* rhombohedral Mg3S2Se (R3m): DFT-PBEsol heat of formation -1.35 eV/atom